First-principles data

Q: What does r2SCAN on r2SCAN+rVV10 geometries give for an N atom (in H5N2Si; bonded to H, N and Si; accepting an H bond from N) of the adsorbed product of the step N-SiH2Cl* + N2H4 → N-SiH2(NHNH2)* + HCl (earlier: SiH2Cl2 binds at N-H and loses Cl as HCl) on β-Si₃N₄ (0001) facet functionalized with NH₂ at 6.0/nm² and NH at 6.0/nm² (surface coverage 0.67 nm⁻²) (remark: the product may have lower forms)?
A: The Bader atomic charge q(N) in the electronic ground state is -1.20 e, the N Bader charge (core-hole state, incl. hole charge) is -1.06 e and the Bader electrons gained by the adsorbate upon core-hole creation (overestimates the charge transfer) is 0.14.

Q: What does r²SCAN give for the fluorine interstitial complexed with a zinc dopant on a gallium site in hexagonal GaN (charge 0, atom: N with 1 F at 1.53 Å and 3 Ga at 1.94 to 2.00 Å, 1.5 Å from the defect)?
A: The ground-state q_Bader(N) is -0.83 e and the defect-induced change in the Bader charge on nitrogen is 0.78 e.

Task: estimate the r2SCAN on r2SCAN+rVV10 geometries result for an N atom (in C9H17N2Zr; bonded to 2 C and Zr, and to Zn of the surface; one of 2 alike) of the adsorbed product of the step ZrCp(NMe2)3 → Zr(C5H5)(NMe2)2* + NMe2* on clean wurtzite ZnO(10-10) (surface coverage 0.75 nm⁻²) (remark: the product may have lower forms).
Answer: Bader atomic charge q(N) in the electronic ground state -1.26 e, N Bader charge (core-hole state, incl. hole charge) -1.20 e and Bader electrons gained by the adsorbate upon core-hole creation (overestimates the charge transfer) 0.28

Task: estimate the r²SCAN result for a nitrogen monovacancy complexed with an yttrium dopant on an aluminum site in wurtzite AlN (in the q = +3 charge state).
Answer: average net Bader charge of 2 nitrogen atoms at a distance of 3.5 Å from the defect centre -2.39 e and N Bader charge (one atom, 5.0 Å from the defect center) -2.44 e

Q: What does r2SCAN on r2SCAN+rVV10 geometries give for an N atom (in a molecule with no bond to the surface; bonded to 2 C) of intact adsorbed 1,2,4-triazole on hydroxylated α-Al2O3(0001), with 15.3 bridging OH per nm² (coverage 0.73 per nm²)?
A: The Bader atomic charge q(N) in the electronic ground state is -1.25 e, the N Bader charge (core-hole state, incl. hole charge) is -1.11 e and the Bader electrons gained by the adsorbate upon core-hole creation (overestimates the charge transfer) is 0.07.

Task: estimate the r2SCAN on r2SCAN+rVV10 geometries result for an N atom (bonded to 2 C and Si) of intact adsorbed SiH3(NiPr2) on pristine monoclinic ZrO₂(-111) (surface coverage 0.75 nm⁻²).
Answer: Bader atomic charge q(N) in the electronic ground state -1.50 e, N Bader charge (core-hole state, incl. hole charge) -1.31 e and Bader electrons gained by the adsorbate upon core-hole creation (overestimates the charge transfer) 0.19

Q: What does r2SCAN on r2SCAN+rVV10 geometries give for an N atom (in C8H21N2Si; bonded to H, C and Si) of reacted SiH2(NHtBu)2 (split into C8H21N2Si (on Si) and H (on Si)) on bare (100)-oriented silicon surface with asymmetric dimers in a primitive (2×2) pattern (surface coverage 0.42 nm⁻²) (remark: other products may be lower)?
A: The Bader atomic charge q(N) in the electronic ground state is -1.59 e, the N Bader charge (core-hole state, incl. hole charge) is -1.39 e and the Bader electrons gained by the adsorbate upon core-hole creation (overestimates the charge transfer) is 0.45.

Task: estimate the r2SCAN on r2SCAN+rVV10 geometries result for an N atom (in C6H14N; bonded to 2 C, and to 2 Co of the surface) of the adsorbed product of the step SiH3(NiPr2) → SiH3* + NiPr2* on Co(0001) (clean surface) (surface coverage 1.19 nm⁻²) (remark: the product may have lower forms).
Answer: Bader atomic charge q(N) in the electronic ground state -1.11 e, N Bader charge (core-hole state, incl. hole charge) -1.13 e and Bader electrons gained by the adsorbate upon core-hole creation (overestimates the charge transfer) 0.67

Q: What does r2SCAN on r2SCAN+rVV10 geometries give for an N atom (bonded to C and W, and to Cu of the surface) of intact adsorbed W(NtBu)2(NMe2)2 on Cu(111) (clean surface) (surface coverage 0.67 nm⁻²)?
A: The Bader atomic charge q(N) in the electronic ground state is -1.15 e, the N Bader charge (core-hole state, incl. hole charge) is -1.11 e and the Bader electrons gained by the adsorbate upon core-hole creation (overestimates the charge transfer) is 0.72.

Q: What does r²SCAN give for N migration by the interstitial mechanism in Ti (P63/mmc) (at the highest saddle for diffusion in three dimensions, N next to 5 Ti)?
A: The N Bader charge is -1.78 e and the volume of the N atom's Bader basin is 12.3 Å3.

Q: What does r2SCAN on r2SCAN+rVV10 geometries give for an N atom (bonded to 2 C, and to Zn of the surface) of intact adsorbed pyridine on bare zinc-blende ZnS(110) (coverage 0.82 per nm²)?
A: The Bader atomic charge q(N) in the electronic ground state is -1.35 e.

Q: What does r2SCAN on r2SCAN+rVV10 geometries give for an N atom (bonded to 3 Si) of intact adsorbed trisilylamine on pristine monoclinic HfO₂(001) (surface coverage 0.95 nm⁻²) (remark: the surface is metastable, as it has a lower form; at best metastable, as a reacted form is lower; a bond of the surface opens)?
A: The Bader atomic charge q(N) in the electronic ground state is -2.30 e, the N Bader charge (core-hole state, incl. hole charge) is -1.72 e and the Bader electrons gained by the adsorbate upon core-hole creation (overestimates the charge transfer) is 0.18.

Task: estimate the r2SCAN on r2SCAN+rVV10 geometries result for an N atom (bonded to 2 C and Zr, and to Ta of the surface; N-C 1.47 to 1.48 Å, N-Zr 2.18 Å, N-surface Ta 2.34 Å) of intact adsorbed Zr(NEtMe)4 on clean (100) facet of the cubic polymorph of TaN (distorted structure) (surface coverage 0.65 nm⁻²) (remark: the thin slab distorts; the surface is metastable, as it has a lower form; the hole is probably overscreened in this small cell).
Answer: N Bader charge (core-hole state, incl. hole charge) -1.21 e and Bader electrons gained by the adsorbate upon core-hole creation (overestimates the charge transfer) 0.63

Task: estimate the r²SCAN result for an added nitrogen atom in amorphous Ti₃₅Si₂₂N₄₃ (in one cell, at the most stable site, with nearby atoms Si 1.75, Si 1.76, Si 1.77, Ti 2.26 Å away) (remark: a most stable site has a host atom moved to another place, and a lower one may have been missed; a learned potential made the glass).
Answer: q_Bader(N) -2.32 e, rough estimate of the partial volume of nitrogen 5.2 Å3, change in the cell's magnetic moment on adding N -2.04 Bohr magnetons and max. displacement u_max of the host atoms (reached by N) 2.17 Å

Task: estimate the r2SCAN on r2SCAN+rVV10 geometries result for an N atom (in a molecule with no bond to the surface; bonded to 2 C and Si; one of 2 alike) of intact adsorbed SiMe2(NMe2)2 on Ru(0001) with 1 ML of H in fcc sites (surface coverage 0.99 nm⁻²) (remark: at best metastable, as a reacted form is lower; the hole is probably overscreened in this small cell).
Answer: N Bader charge (core-hole state, incl. hole charge) -1.31 e and Bader electrons gained by the adsorbate upon core-hole creation (overestimates the charge transfer) 0.27

Q: What does r²SCAN give for N trapped at a vacancy of Si in NiSi2 (Fm-3m) (N next to 3 Si and 1 Ni)?
A: The N Bader charge is -2.18 e and the volume of the N atom's Bader basin is 12.8 Å3.

Q: What does r2SCAN on r2SCAN+rVV10 geometries give for an N atom (in C6H6N; bonded to H and C, and to 2 La of the surface) of the adsorbed product of the step OH* + aniline → NHPh* + H2O on hydroxylated (0001) slab of hexagonal La₂O₃ (OH coverage: 10.0 nm⁻²) (surface coverage 0.83 nm⁻²) (remark: one of several forms of this termination; the surface is metastable, as it has a lower form; the product may have lower forms)?
A: The Bader atomic charge q(N) in the electronic ground state is -1.40 e.

Task: estimate the r2SCAN on r2SCAN+rVV10 geometries result for an N atom (in C7H13N2Ti; bonded to 2 H and Ti; accepting an H bond from N, donating an H bond to N) of the adsorbed product of the step N-Ti(C5H5)(NMe2)2* + NH3 → N-Ti(C5H5)(NH2)(NMe2)* + HNMe2 (earlier: TiCp(NMe2)3 binds at N-H and loses NMe2 as HNMe2) on NH-terminated TiN(111) (1 ML of NH on the sites of the next N layer) (surface coverage 1.08 nm⁻²) (remark: an idealized termination; the product may have lower forms; the hole is probably overscreened in this small cell).
Answer: N Bader charge (core-hole state, incl. hole charge) -1.31 e and Bader electrons gained by the adsorbate upon core-hole creation (overestimates the charge transfer) 0.66